AlAsS₂Se₂ (P-4) by PBE+rVV10L => electron effective mass 0.69 m_0
calcite-type aluminium orthoborate by DFT (PBEsol) => electron effective mass 0.94 m_0